Calculated properties

[PBEsol + non-self-consistent spin-orbit coupling on rescaled r²SCAN geometries] Al3Hf (I4/mmm), freestanding (112) thin film (t = 0.7 nm), D0_22 structure, 3 atomic layers thick: density of states at the Fermi level = 0.689 states/(eV atom)
[RPBE on rescaled r²SCAN geometries] gold dialuminide (Fm-3m), free-standing [110] nanowire (d = 0.57 nm), wire stoichiometry Al4Au2, 6 atoms in the 1D unit cell (remark: partly reconstructed from the ideal cut; run without spin, though it may be magnetic): broadened density of states at the Fermi level (EF in the band gap) = 0.231 states/(eV atom)
[LDA on PBEsol geometries] aluminium (Fm-3m), randomly distributed Ge_Al substitutional defects, 25.0 defects per 100 lattice sites: density of states at the Fermi level = 0.41 states/(eV atom)
[r2SCAN meta-GGA] platinum dialuminide (Fm-3m), freestanding (100) thin film (t = 0.79 nm), 5-layer slab, Al-terminated on both sides: density of states at the Fermi level = 0.371 states/(eV atom)
[r²SCAN on rescaled PBEsol geometries] nickel (Fm-3m), freestanding (111) thin film (t = 1.4 nm), 7-atomic-layer-thick film: density of states at the Fermi level = 0.985 states/(eV atom)
[PBEsol + non-self-consistent spin-orbit coupling on rescaled r²SCAN geometries] triniobium aluminide (Pm-3n), freestanding (111) thin film (t = 0.64 nm), 9-layer slab, Al-terminated on both sides: density of states at the Fermi level = 0.991 states/(eV atom)